{"formula": "tetragonal AuAgRb2H6", "sg": "I4/mmm", "case": "(100) surface, film thickness 11.7 Å", "xc": "DFT-HSE06", "calculated minimum direct energy gap [eV]": 3.700}
{"formula": "orthorhombic In5PAs4", "sg": "Imm2", "case": "(100) surface, film thickness 8.6 Å", "xc": "MS0", "conduction band minimum below the vacuum level [eV]": 3.94}
{"formula": "orthorhombic Mg4N2HF", "sg": "Imma", "xc": "DFT-HSE06", "median optical transition energy [eV]": 8.243}
{"formula": "monoclinic diantimony trisulfide", "sg": "P21/c", "case": "sheet, N = 2 layers", "xc": "HSE06+D3", "avg. NN distance r_NN [Å]": 2.441, "vertical distance between the top and bottom atoms [Å]": 7.997, "average interlayer spacing [Å]": 5.221}